DFT results

r2SCAN meta-GGA gives L12 VPt3 (+1.5% uniaxial strain along [001]) (remark: doubtful) an avg. Fermi velocity v_F of 2.923 10⁵ m/s.